Simulation summary

The (11-20) surface of ErTlSe2 (R-3m) (4.1 Å film) was studied in EV93, where its conduction band minimum below the vacuum level equals 4.69 eV.
Within DFT-HSE06, substitutional O on the F site (OF) in a sheet of CuF3 (1 of 24 replaced) (remark: doubtful) is found to have a conduction band minimum below the vacuum level of 7.95 eV.
Within DFT-HSE06, an atomically thin sheet of Mo2Se4Te2W (remark: doubtful) is found to have a conduction band minimum below the vacuum level of 4.05 eV.
Within rVV10, an atomically thin sheet of ordered Cd0.5Hg0.5Te (P2_1/c) (1L) is found to have a conduction band minimum below the vacuum level of 4.31 eV.
the CSScY(11-20) surface (R3m) (slab thickness = 5.3 Å) was studied in DFT-HSE06, where its conduction band minimum below the vacuum level equals 2.62 eV.
the ordered Mg0.5Cd0.5Te(110) surface (Pmn2_1) (slab thickness = 11.9 Å) was studied in optB88-vdW, where its conduction band minimum below the vacuum level equals 3.94 eV.
A thin (11-20)-oriented layer of Cl6GeScTl (approximately 10 Å thick, indexed in the ordered unit cell, with I on the outermost Cl sites) was studied in DFT-HSE06, where its conduction band minimum below the vacuum level equals 3.11 eV.
Within r2SCAN+D3(BJ), the BaO2Zn(100) surface (Pna2_1) (slab thickness = 12.6 Å) is found to have a conduction band minimum below the vacuum level of 0.66 eV.